Task: estimate the r2SCAN+rVV10//rev-vdW-DF2 result for adsorbed RuO4 on Ru(0001) with preadsorbed H at 7.9 atoms/nm² (simulation cell of 1.02 nm² in the surface plane) (remark: the same calculation in rev-vdW-DF2 missed its lab check on clean surfaces; an adsorbed state may be short-lived; it may split as it lands; a ligand has nearly left the adsorbed molecule).
Answer: ΔΔE_ads vs. clean surface (positive = weaker binding) 0.42 eV

Q: What does r2SCAN+rVV10 give for the reaction N-H* + Ru(EtCp)2 → N-Ru(EtCp)* + EtCpH (Ru(EtCp)2 = bis(ethylcyclopentadienyl)ruthenium) at a full inhibitor layer of butyltrihydroxysilane (bound by Si(nBu)(OH)3 + NH2* → SiC4H11O3* + NH3; 3.4 per nm²), less one molecule per cell, on amorphous Si3N4 with 4.3 NH2 and 4.3 NH per 100 Å² of surface (lateral cell area: 1.16 nm²) (remark: an unconfirmed saddle; one patch of a glass that a learned potential made; the reference layer relaxed to a lower form; the slab has a lower form)?
A: The H–C distance of the forming or breaking bond in the activated complex is 1.31 Å, the Ru–N distance of the forming or breaking bond in the activated complex is 2.24 Å, the N–H distance of the forming or breaking bond in the activated complex is 1.40 Å, the shortest reacting Ru–C distance at the TS (of 5) is 2.18 Å and the longest reacting Ru–C bond distance in the transition-state structure, of 5 is 2.93 Å.

Q: What does DFT-LDA give for wurtzite GaN with Lu on 33.3% of the cation sites ((0001) film at +3% biaxial strain, one quasi-random Ga32Lu16N48 cell, single domain) (remark: not checked against measurements)?
A: The elastic stiffness constant C11 is 240 GPa, the elastic stiffness constant C12 is 117 GPa, the elastic stiffness constant C13 is 114 GPa, the elastic stiffness constant C33 is 188 GPa and the elastic stiffness constant C44 is 83 GPa.

Task: estimate the HSE result for a silicon interstitial in zinc-blende Si0.5Ge0.5 (an ordered alloy, charge -1, spin 1/2, about C1 symmetry, nucleus: Si with 4 Ge at 2.40 to 2.41 Å, 2.96 Å from the atom with the most spin, mean of 2 alike) (remark: the state is in doubt; probably depends on the cell's size; the isotropic part lacks core polarization).
Answer: ²⁹Si a_iso -98.2 MHz and b(²⁹Si) (A∥ = a + 2b) -2.30 MHz

Task: estimate the detailed balance with unit sticking on rev-vdW-DF2 result for SiH3I(ads) on PtSi(011) (b < a < c setting) with outermost Si layer (remark: this method missed its lab check on binding energies).
Answer: log10 of the rate constant for desorption in s⁻¹ at 200 °C 11.0, log10 of the rate constant for desorption in s⁻¹ at 300 °C 11.7 and log10 of the rate constant for desorption in s⁻¹ at 400 °C 12.1

Q: What does HSE06 ΔSCF on r2SCAN+rVV10 geometries give for a Si atom (in H9NSi3; bonded to 4 H and N, and to O of the surface) of reacted trisilylamine (rearranged) on clean (100) surface of MgO (at a coverage of 0.71/nm²) (remark: not checked against measurements; other products may be lower)?
A: The Si 2p3/2 core-level shift (CLS) referenced to Si coordinated by 3 H and N in gas-phase SiH3(NSi2H6) is -2.63 eV.

Q: What does r²SCAN give for a Zn atom (bonded to 4 O; 3.09 Å from the defect) at an O vacancy holding two H (charge 0; as two H on metals; the missing O was bonded to 2 Ga and 2 Zn; nearest metals Ga at 1.9 Å, Zn at 2.3 Å, Zn at 2.7 Å, Zn at 3.0 Å and Ga at 3.0 Å) in a-Ga-Zn-O (cation ratio Ga:Zn = 1:1) (remark: not checked against measurements; a learned potential made the glass; with the core hole its sign may differ)?
A: The initial-state Zn 1s core-level shift (CLS) from the mean Zn binding energy in the defect-free film is 0.10 eV and the initial-state Zn 1s core-level shift (CLS) from the same atom's binding energy in the pristine structure is -0.01 eV.

Q: What does ωB97M-V//ωB97X-D3(BJ) give for the gas-phase dissociative ionization e⁻ + SiMeI3 → SiI3⁺ + CH3 + 2 e⁻ (remark: not checked against measurements)?
A: The 0 K thermochemical threshold energy is 10.92 eV.

Task: estimate the transition-state theory on r2SCAN+rVV10 result for the reaction [C5H7O2]* + Mo(MeCp)(CO)2(NO) → [C5H7O2]Mo(MeCp)(CO)(NO)* + CO (Mo(MeCp)(CO)2(NO) = dicarbonyl(methylcyclopentadienyl)(nitrosyl)molybdenum) at a full inhibitor layer of acetylacetone (enol) (bound by Hacac → C5H7O2* + ½ H2; 3.4 per nm²), less one molecule per cell, on bare TiN(100) slab (surface cell area 1.78 nm², p = 10 Pa) (remark: not checked against measurements; an unconfirmed saddle; with estimated vibrations).
Answer: log10 of the frequency factor for reaction of the adsorbed molecule in s⁻¹ at 250 °C 10.7 and decadic logarithm of the rate coefficient in s⁻¹ for reaction out of the adsorbed state at 250 °C -8.0

Task: estimate the ωB97M-V//r2SCAN+rVV10 result for the reaction O-H* + WF6 → O-WF5* + HF on amorphous HfO2 film surface with an areal OH density of 6.7/nm² (lateral cell area: 1.19 nm²) (remark: not checked against measurements; one patch of a glass that a learned potential made).
Answer: energy change of reaction from isolated reactants to adsorbed products -1.65 eV, reaction energy between isolated reactants and isolated products -1.00 eV and byproduct desorption energy, E_des 0.65 eV

Task: estimate the r2SCAN+rVV10 result for the reaction O-H* + MoCl5 → O-MoCl4* + HCl at a full inhibitor layer of (dimethylamino)trimethylsilane (bound by SiMe3(NMe2) + H* → SiC3H9* + C2H7N; 0.7 per nm²) on SiOCH, modeled as methylated amorphous SiO2 with 2.8 Si-CH3 and 1.4 OH per nm² (lateral cell area: 1.45 nm²) (remark: one patch of a glass that a learned potential made; the slab may have a lower form).
Answer: H–Cl distance of the forming or breaking bond in the activated complex 1.47 Å, Mo–O distance of the forming or breaking bond in the activated complex 2.02 Å, O–H distance of the forming or breaking bond in the activated complex 1.32 Å and Mo–Cl distance of the forming or breaking bond in the activated complex 2.63 Å

Task: estimate the r2SCAN+rVV10 result for the reaction O-H* + MoOCl4 → O-MoCl4(OH)* on amorphous Ta2O5 film surface with an areal OH density of 4.7/nm² (lateral cell area: 1.27 nm²) (remark: this method missed its lab check on barriers; one patch of a glass that a learned potential made; the slab has a lower form).
Answer: TS energy relative to separated reactants -0.93 eV

Q: What does LAK on r2SCAN geometries give for an O atom (bonded to 3 In and 1 Ga; 2.88 Å from the defect) at an O vacancy (charge +2; the missing O was bonded to 3 In and 1 Ga; nearest metals Ga at 2.2 Å, In at 2.2 Å, In at 2.3 Å, In at 2.6 Å and Ga at 3.4 Å) in am-InGaZnO4 (remark: such values missed their lab check; a learned potential made the glass)?
A: The C_Q(¹⁷O) is 2.94 MHz.

Task: estimate the DFT-LDA result for rutile TiO2 with 2 Ti replaced by Sc and 2 by Ta in a supercell of 8 formula units (lowest arrangement found, stress-free, space group Imma, the ideal rutile cell's axes a ≤ b, single domain at 0 K and fixed strain) (remark: the same calculation in r2SCAN+rVV10 missed its lab check; a very soft mode makes the permittivity uncertain along one axis; functionals disagree on whether it's polar; undoped rutile TiO2 comes out much too soft).
Answer: average static dielectric constant 173, total (electronic + ionic) dielectric constant along a 51.4, zero-frequency dielectric constant for E ∥ b 51.4 and zero-frequency relative permittivity for E ∥ c 417

Q: What does r2SCAN+rVV10 give for dicarbonyl(methylcyclopentadienyl)(nitrosyl)molybdenum adsorbed on Cu2O(100) with bridging OH at an areal density of 5.6/nm², standing in for copper's native oxide (lateral cell area: 1.43 nm²)?
A: The d(O_ads–H_surf), shortest is 2.05 Å and the sum of the Bader net atomic charges over the adsorbed molecule is -0.01 e.

Q: What does r2SCAN+rVV10//rev-vdW-DF2 give for SiI2OH(ads) → SiIOH(ads) + I(ads) on Si-terminated Mo3Si(110) (remark: the same calculation in rev-vdW-DF2 missed its lab check)?
A: The activation energy (Ea) relative to the adsorbed reactant state is 0.16 eV.

Q: What does rev-vdW-DF2 give for monolayer PtSe2 on monolayer SnS2 in antiparallel AbC BaC stacking (stacking notation starts at the bottom, capitals mark anions, common in-plane lattice imposed on the layers) (remark: not checked against measurements)?
A: The valence band edge Ev relative to the vacuum above the top surface is -5.847 eV and the conduction band minimum relative to the top vacuum level is -5.637 eV.

Q: What does DFT-LDA give for a 5-layer stack of WS2 in AbA CaC BcB AbA BaB stacking (stacking order: bottom → top, anions: uppercase) (remark: not checked against measurements)?
A: The vdW gap d_vdW between layers 1 and 2 from the bottom (atomic plane to atomic plane) is 2.937 Å, the vdW gap d_vdW between layers 2 and 3 from the bottom (atomic plane to atomic plane) is 2.940 Å, the vdW gap d_vdW between layers 3 and 4 from the bottom (atomic plane to atomic plane) is 2.942 Å and the vdW gap d_vdW between layers 4 and 5 from the bottom (atomic plane to atomic plane) is 2.949 Å.

Q: What does rev-vdW-DF2 give for Mo-site Ir in free-standing 2H-MoSe2 single layer (remark: such values missed their lab check)?
A: The acceptor ionization energy (0/-1) is 1.35 eV, the (0/-1) CTL below the CBM is 0.15 eV, the vacuum-referenced (0/-1) charge transition level is -4.19 eV, the (-1/-2) CTL above the VBM is 2.13 eV, the (-1/-2) CTL below the CBM is -0.63 eV and the vacuum-referenced (-1/-2) charge transition level is -3.41 eV.

Q: What does r2SCAN-D4//ωB97X-D3(BJ) give for the gas-phase dissociative ionization e⁻ + AlCl(NMe3) → AlCl + NMe3⁺ + 2 e⁻ (remark: not checked against measurements)?
A: The 0 K thermochemical threshold energy is 8.13 eV.

Q: What does ωB97M-V with measured sublimation enthalpies give for the net deposition reaction MoF5 (g) + 5⁄4 N2H4 (g) -> Mo (s) + 5⁄4 N2 (g) + 5 HF (g) (remark: this method missed its lab check)?
A: The heat of reaction at 298 K (ΔH) is -1.57 eV.

Task: estimate the a mean-field microkinetic model on r2SCAN+rVV10//rev-vdW-DF2 (worse than guessing on published processes) result for the Ti(N(CH3)2)4/SiH2I2 thermal ALD process for TiSi2 on Si-terminated TiSi2(111) (C54 phase) (doses: 10 Pa for 2 s then 100 Pa for 10 s, with 5 s purges) (remark: this model missed its lab check; growth from the precursor alone may be false; the model has no sink for the precursor's carbon, so any that stays limits growth; saturation is unsure, as dense layers rebuild the surface; no growth of TiSi2, with solid SiC favoured; that may be false, as this functional puts deposition too far uphill; the precursor alone deposits more if its residues can form a compound).
Answer: net GPC (Si, 300 °C) 0.0050 atoms/nm², net GPC (Ti, 300 °C) 0.00 atoms/nm², net GPC (Si, 400 °C) 0.0054 atoms/nm² and net GPC (Ti, 400 °C) 0.00 atoms/nm²

Q: What does r2SCAN+rVV10 give for RP-structured Sr3Ti2O7 ((001) film clamped to the lattice of LaNiO3, space group Ccce, the ideal Ruddlesden-Popper cell's axes a ≤ b) (remark: this method missed its lab check; r2SCAN+rVV10 missed a lab check of how strain shifts anatase's soft mode)?
A: The frequency of the a-polarised soft phonon is 172 cm⁻¹, the soft-mode frequency along the b axis is 172 cm⁻¹, the frequency of the soft mode polarized along c is 205 cm⁻¹, the soft-mode fraction of the ionic dielectric constant along a is 0.19, the proportion of the ionic dielectric response along b arising from the soft phonon is 0.19 and the relative contribution of the soft mode to the lattice dielectric constant along c is 0.39.

Task: estimate the CCSD(T)//ωB97X-D3(BJ) result for the reaction GeCl(NH2)3(g) + e⁻ → GeCl(NH2)2(g) + NH2⁻(g) (remark: not checked against measurements).
Answer: 0 K thermochemical threshold energy 3.06 eV